Computed values

According to DFT-r2SCAN, TiSi3O8 (space group I-42d) (I212121 order) has an energy relative to the ordered P4̄m2 structure of -15.06 meV/atom.
At the PW91 level, ordered In₀.₅Sc₀.₅N (space group R3m) (remark: doubtful: it includes the strain energy of another functional's geometry) shows an energy relative to the ordered P4̄m2 structure of -2.450 meV/atom.
According to SevenNet-0 (machine-learned potential), ordered Al₀.₅In₀.₅Sb (space group F4̄3m) has an energy relative to the ordered P4̄m2 structure of 3.591 meV/atom.
At the DFT (LDA) level, In4PAs3 (space group I212121) shows an energy relative to the ordered P4̄m2 structure of -1.030 meV/atom.
According to DFT-PBEsol, ordered HgS₀.₇₅Te₀.₂₅ (space group I4̄2m) (I4̄2m ordering) has an energy relative to the ordered P4̄m2 structure of -1.525 meV/atom.
According to HSE03, Hf3ZrO8 (space group C2/c) (remark: doubtful: it includes the strain energy of another functional's geometry) has an energy relative to the ordered P4̄m2 structure of 0.623 meV/atom.
According to SevenNet-l3i5 (machine-learned potential), ordered Hf₀.₅Zr₀.₅O₂ (space group I4₁md) has an energy relative to the ordered P4̄m2 structure of -1.087 meV/atom.
At the optB88-vdW level, ordered Ga₀.₅Al₀.₅Sb (space group F4̄3m) (remark: doubtful: it includes the strain energy of another functional's geometry) shows an energy relative to the ordered P4̄m2 structure of -1.141 meV/atom.
At the PBEsol+D3 level, ordered In₀.₅Ga₀.₅Sb (space group F4̄3m) shows an energy relative to the ordered P4̄m2 structure of 6.505 meV/atom.
According to DFT-PBE, ordered CdSe₀.₅S₀.₅ (space group R3m) has an energy relative to the ordered P4̄m2 structure of 1.939 meV/atom.
At the DFT-PBE level, GaBP2 (space group P-4m2) (Pmm2 order with 33% unlike pairs) shows an energy relative to the ordered P4̄m2 structure of 0.000 meV/atom.
According to SevenNet-0 (machine-learned potential), CuO₂Zn (space group R3m) has an energy relative to the ordered P4̄m2 structure of -9.729 meV/atom.
At the revPBE level, ordered Al₀.₅Ga₀.₅P (space group R3m) (remark: doubtful: it includes the strain energy of another functional's geometry) shows an energy relative to the ordered P4̄m2 structure of -0.659 meV/atom.
At the MACE-MPA-0 (machine-learned potential) level, ordered AlAs₀.₅Sb₀.₅ (space group P4̄m2) (P222 ordering) shows an energy relative to the ordered P4̄m2 structure of -0.002 meV/atom.
At the DFT-PBEsol level, ordered AlP₀.₅As₀.₅ (space group R3m) shows an energy relative to the ordered P4̄m2 structure of 1.515 meV/atom.
According to DFT-PBE, ordered Cd₀.₅Zn₀.₅S (space group Ima2) has an energy relative to the ordered P4̄m2 structure of 7.716 meV/atom.
According to LAK, Zr3Ti3In2C2 (space group Pmmm) (remark: doubtful: it includes the strain energy of another functional's geometry) has an energy relative to the ordered P4̄m2 structure of -29.86 meV/atom.
According to WC, ordered GaP₀.₅As₀.₅ (space group F4̄3m) (remark: doubtful: it includes the strain energy of another functional's geometry) has an energy relative to the ordered P4̄m2 structure of 1.458 meV/atom.
According to DFT (LDA), Mg2SSe (space group Ima2) has an energy relative to the ordered P4̄m2 structure of 0.919 meV/atom.
According to DFT-PBEsol, ordered Mg₀.₅Zn₀.₅O (space group R3m) has an energy relative to the ordered P4̄m2 structure of 2.163 meV/atom.
According to DFT-PBE, ordered In₀.₂₅Ga₀.₇₅Sb (space group P4̄m2) (Pmm2 ordering) (remark: doubtful: it includes the strain energy of another functional's geometry) has an energy relative to the ordered P4̄m2 structure of -0.114 meV/atom.